Calculated properties

| crystal | symmetry | method | atomic volume [Å^3/atom] |
|---|---|---|---|
| Pd$_{6}$Te | R$\bar{3}$m | GFN1-xTB (tight binding) | 15.7 |